Calculated properties

[Mo(C₂H₄NO₂)(OH)₃(H₂O)] species in an aqueous medium, distorted octahedral, triplet, ligand bound by 1 amine N and 1 carboxyl O; ligand, in any protonation state: glycinate / ωB97M-V/SMD//B3LYP-D4 with no outer waters / intrinsic atomic orbital charge on Mo 1.67 e / intrinsic atomic orbital charge on the glycinate ligand -0.43 e / mean intrinsic atomic orbital charge per hydroxide ligand -0.47 e / intrinsic atomic orbital charge on the water ligand 0.17 e / intrinsic atomic orbital charge on the most positive H 0.439 e / spin population on Mo 1.86